Simulation summary

Q: What does HISS give for an O vacancy near the interface of amorphous Al2O3 on amorphous InGaZnO4 (0.7 Å into the amorphous InGaZnO4 from interface 2) (remark: one site in one model; one charge is only metastable; a lower structure may be missing; the same calculation in HSE06 missed its lab check)?
A: The transition level above valence band of amorphous InGaZnO4 (+2/+1) is 4.85 eV.

Task: estimate the HISS result for interstitial O near a-SiO₂ on a-InGaZnO₄, model 2 (amorphous InGaZnO₄ side of interface 2, depth 1.1 Å, bound to 2 In and 1 Zn in the +2 charge state, 2 In and 1 Zn in the -2 state) (remark: one site in one model; the defect moves or rebonds away from this site; not converged with the cell's size; the same calculation in HSE06 missed its lab check).
Answer: transition level above valence band of amorphous InGaZnO4 (0/-2) 2.38 eV

Q: What does HSE06 give for interstitial O near the interface of amorphous HfO2 on amorphous InGaZnO4 (0.5 Å into the amorphous HfO2 from interface 1, bonded to 1 Hf + 1 O + 1 Zn at charge 0, bonded to 1 Hf + 1 In + 1 Zn at charge -2) (remark: one site in one model; one charge is only metastable; its depth differs with its charge; this method missed its lab check)?
A: The transition level above valence band of amorphous InGaZnO4 (0/-1) is 2.65 eV, the transition level below conduction band of amorphous InGaZnO4 (0/-1) is -0.03 eV, the transition level above valence band of amorphous HfO2 (0/-1) is 2.37 eV and the transition level below conduction band of amorphous HfO2 (0/-1) is 3.18 eV.